{"compound": "cubic Y2O3", "space_group": "Ia-3", "system": "Zn on Y's site, charge +1, spin 1, on the Y site with 6 O at a mean 2.28 Å, about C2 symmetry, nucleus: Y with 6 O at 2.24 to 2.33 Å, 2.26 Å from the atom with the most spin, mean of 2 alike", "method": "HSE06", "remark": "a lower, rearranged state exists; the isotropic part lacks core polarization", "⁸⁹Y principal hyperfine coupling constant (smallest in magnitude) [MHz]": 4.04, "intermediate-magnitude principal value of the ⁸⁹Y hyperfine tensor [MHz]": 4.13, "⁸⁹Y principal hyperfine coupling constant (largest in magnitude) [MHz]": 4.34}